Relaxed structures from a DFT study of N on O's site next to Na on Mg's site in MgO (Fm-3m)

They can include metastable forms, forms that only their symmetry keeps from distorting, and reference structures, such as a clean host or a free molecule. Many lattices were held, and may come from another functional. Learned potentials proposed many of the starting structures, and made any amorphous part.

A supercell with the defect (79 Mg, 1 N, 1 Na and 79 O atoms, charge -1, net moment 1 μB), relaxed in HSE06:
160
Lattice="4.2038 8.4076 -8.4076 8.4076 8.4076 4.2038 8.4076 -8.4076 4.2038" pbc="T T T"
O 8.404 4.205 -6.303
Mg 4.204 6.299 -6.314
O 6.304 6.305 -6.303
Mg 6.304 8.416 -6.306
O 8.403 2.102 -4.212
Mg 10.508 2.106 -4.206
O 2.105 4.204 -4.2
Mg 4.204 4.2 -4.204
O 6.303 4.203 -4.208
Mg 8.412 4.204 -4.204
O 10.499 4.206 -4.221
O 4.204 6.29 -4.205
Mg 6.314 6.3 -4.203
O 8.409 6.306 -4.205
Mg 10.515 6.302 -4.201
O 6.311 8.389 -4.202
Mg 8.411 8.407 -4.202
O 10.511 8.405 -4.204
O 8.427 10.497 -4.202
Mg 10.51 10.505 -4.202
O 12.604 10.51 -4.2
O 10.512 12.613 -4.2
O 12.614 4.208 -2.22
O 8.406 -0.001 -2.101
Mg 10.511 0.008 -2.1
O 12.613 -0.016 -2.108
O 2.105 2.104 -2.103
Mg 4.205 2.101 -2.099
O 6.304 2.103 -2.105
Mg 8.407 2.105 -2.107
O 10.484 2.101 -2.13
Mg 12.611 2.122 -2.115
O 14.74 2.099 -2.127
O 4.208 4.204 -2.105
Mg 6.306 4.204 -2.105
O 8.391 4.206 -2.117
Mg 10.525 4.198 -2.085
Mg 14.696 4.2 -2.085
O 6.303 6.305 -2.103
Mg 8.411 6.303 -2.099
O 10.506 6.308 -2.105
Mg 12.614 6.293 -2.086
O 14.715 6.307 -2.104
Mg 16.812 6.302 -2.097
O 8.409 8.406 -2.102
Mg 10.513 8.404 -2.097
O 12.612 8.421 -2.114
Mg 14.709 8.405 -2.099
O 16.815 8.405 -2.101
Mg 8.408 10.512 -2.099
O 10.51 10.511 -2.099
Mg 12.609 10.509 -2.105
O 14.71 10.511 -2.101
Mg 16.813 10.506 -2.101
Mg 10.509 12.611 -2.099
O 12.607 12.611 -2.1
Mg 14.711 12.611 -2.103
Mg 6.301 -2.106 -0.003
O 8.406 -2.102 0.001
Mg 10.501 -2.108 -0.001
Mg 12.614 -0.068 -0.002
O 2.102 -0.002 -0.002
Mg 4.203 -0.001 -0.001
O 6.305 -0.002 0
Mg 8.404 0 -0.003
O 10.504 -0.017 -0.001
N 12.609 2.037 0.001
Mg 2.105 2.106 -0.001
O 4.212 2.102 -0.004
Mg 6.305 2.098 -0.002
O 8.39 2.09 -0.002
Mg 10.498 2.123 0
Mg 14.725 2.123 0
Mg 4.203 4.204 0.004
O 6.303 4.205 -0.004
Mg 8.39 4.207 -0.003
O 10.392 4.211 -0.003
Na 12.611 4.242 -0.001
O 14.83 4.208 0
Mg 16.832 4.206 0.001
Mg 6.304 6.31 0
O 8.392 6.319 -0.001
Mg 10.526 6.288 -0.001
Mg 14.699 6.291 0
O 16.83 6.319 0.001
Mg 18.918 6.311 0
O 12.61 6.429 -0.001
Mg 8.409 8.406 -0.001
O 10.497 8.423 -0.001
Mg 12.611 8.423 -0.001
O 14.725 8.421 0
Mg 16.814 8.406 0
O 18.919 8.408 -0.002
Mg 10.506 10.509 0.002
O 12.611 10.515 0
Mg 14.716 10.509 -0.002
Mg 6.306 -4.202 2.102
O 8.411 -4.202 2.099
Mg 10.512 -4.204 2.103
Mg 4.204 -2.097 2.103
O 6.306 -2.099 2.101
Mg 8.408 -2.097 2.1
O 10.511 -2.103 2.099
Mg 12.611 -2.107 2.11
O 4.206 0 2.103
Mg 6.306 -0.001 2.102
O 8.405 0.001 2.1
Mg 10.511 0.009 2.099
O 12.611 -0.017 2.108
Mg 14.711 0.008 2.099
Mg 4.205 2.105 2.1
O 6.306 2.1 2.102
Mg 8.405 2.106 2.103
O 10.482 2.101 2.128
Mg 12.611 2.12 2.113
O 14.739 2.1 2.128
O 4.221 4.206 2.091
Mg 6.306 4.205 2.102
O 8.391 4.206 2.112
Mg 10.525 4.198 2.086
Mg 14.695 4.199 2.086
O 16.832 4.206 2.117
O 6.306 6.308 2.102
Mg 8.41 6.302 2.096
O 10.508 6.308 2.104
Mg 12.609 6.293 2.085
O 14.715 6.308 2.105
Mg 16.813 6.302 2.098
O 18.92 6.305 2.103
O 8.407 8.405 2.101
Mg 10.514 8.405 2.098
O 12.611 8.422 2.114
Mg 14.71 8.404 2.097
O 12.611 4.208 2.218
O 8.41 -6.318 4.185
Mg 8.409 -4.201 4.187
O 10.525 -4.201 4.187
O 8.409 -2.089 4.189
Mg 10.506 -2.105 4.206
O 12.613 -2.102 4.205
Mg 8.409 -0.001 4.204
O 10.51 -0.002 4.206
Mg 12.61 0 4.207
O 14.711 0.001 4.206
Mg 10.506 2.105 4.205
O 12.609 2.089 4.222
Mg 14.715 2.106 4.206
O 16.819 2.102 4.212
Mg 8.408 4.203 4.199
O 10.495 4.206 4.22
Mg 12.609 4.207 4.221
O 14.724 4.206 4.221
Mg 16.811 4.203 4.203
O 8.406 6.306 4.202
Mg 10.514 6.303 4.201
O 12.61 6.318 4.219
Mg 8.41 8.407 4.2
Mg 14.713 -0.001 6.305
O 14.713 2.1 6.306
Mg 16.817 2.098 6.305
